{"compound": "Ag3BCa", "space_group": "#187", "method": "vdW-DF-C09", "ΔH_f [eV/atom]": 0.25}
{"compound": "Cu2AlGaS4", "space_group": "I-4", "method": "PET-OMAD-S (machine-learned potential)", "ΔH_f [eV/atom]": -0.73}
{"compound": "AuKPRb", "space_group": "#40", "method": "r2SCAN+D3(BJ)", "remark": "doubtful: it includes the strain energy of another functional's geometry", "ΔH_f [eV/atom]": -0.58}
{"compound": "IrTi2", "space_group": "#139", "method": "rev-vdW-DF2", "ΔH_f [eV/atom]": -0.72}
{"compound": "AlGa2P3Ge3S3", "space_group": "P31m", "method": "rVV10", "ΔH_f [eV/atom]": -0.43}
{"compound": "C3Mo2SiZr2", "space_group": "#44", "method": "r2SCAN+SOC", "remark": "doubtful: it includes the strain energy of another functional's geometry", "ΔH_f [eV/atom]": -0.15}
{"compound": "CaO6Ru2", "space_group": "#162", "method": "SevenNet-l3i5 (machine-learned potential)", "ΔH_f [eV/atom]": -1.42}
{"compound": "barium aluminum niobate", "space_group": "#225", "method": "SCAN+rVV10", "ΔH_f [eV/atom]": -3.38}
{"compound": "Bi2AlO4F", "space_group": "C2/m", "method": "LDA", "remark": "doubtful: it includes the strain energy of another functional's geometry", "ΔH_f [eV/atom]": -2.18}
{"compound": "HfTi4VN6", "space_group": "P4/mmm", "method": "optB88-vdW", "remark": "doubtful: it includes the strain energy of another functional's geometry", "ΔH_f [eV/atom]": -1.90}
{"compound": "CLu2N2O2", "space_group": "#194", "method": "PBEsol", "ΔH_f [eV/atom]": -2.19}
{"compound": "pseudocubic Si3P4", "space_group": "P-43m", "method": "PBEsol", "ΔH_f [eV/atom]": -0.13}
{"compound": "RuNiRh", "space_group": "I4mm", "method": "optB88-vdW", "ΔH_f [eV/atom]": 0.07}
{"compound": "Au4LaPd", "space_group": "#216", "method": "PBEsol", "ΔH_f [eV/atom]": -0.50}
{"compound": "MoN6Nb5", "space_group": "#187", "method": "LDA", "remark": "doubtful: it includes the strain energy of another functional's geometry", "ΔH_f [eV/atom]": -1.59}
{"compound": "La2IrAg", "space_group": "P4/mmm", "method": "PBEsol", "ΔH_f [eV/atom]": -0.37}